First-principles data

Calculations on the initial uptake of SiH4 with no inhibitor on Si0.5Ge0.5(100)-(2×1), with one Cl on each dimer atom versus amorphous SiO2 with 4.1 OH per nm² (p_precursor = 10 Pa) with transition-state theory on HSE06-D3(BJ)//r2SCAN+rVV10 (no better than guessing on published processes) (remark: r2SCAN+rVV10 missed its lab check on sticking probabilities; first steps on ideal surfaces, not a film's selectivity; one patch of a glass that a learned potential made; the limits are for a further step that takes 1 s or no time; the slab has a lower form; this approach missed its lab check on selectivity) yield a lower limit of [log10 R_uptake(Cl-terminated SiGe) − log10 R_uptake(SiO2)] at 400 °C of -6.6, a lower limit of [log10 R_uptake(Cl-terminated SiGe) − log10 R_uptake(SiO2)] at 500 °C of -7.4, a lower limit of [log10 R_uptake(Cl-terminated SiGe) − log10 R_uptake(SiO2)] at 600 °C of -8.1, an upper limit of log10 S at 400 °C (S = uptake rate on Cl-terminated SiGe divided by that on SiO2) of 0.9, an upper limit of log10 S at 500 °C (S = uptake rate on Cl-terminated SiGe divided by that on SiO2) of 0.9 and an upper limit of log10 S at 600 °C (S = uptake rate on Cl-terminated SiGe divided by that on SiO2) of 0.9.